r2SCAN+rVV10 run on monoclinic Nb1 O10 V3 [Pm] finished: direction-averaged hole mass m_h (harmonic mean) = 2.074 m₀